{"formula": "Co2 Ge2 Mo1 Si1 Ti3", "sg": "Pm", "xc": "DFT (LDA)", "remark": "doubtful: it includes the strain energy of another functional's geometry", "energy of mixing ΔE_mix (reference states: Ti₃MoCo₂Si₃ and Ti₃MoCo₂Ge₃, both in space group Amm2) [meV/atom]": 13.22}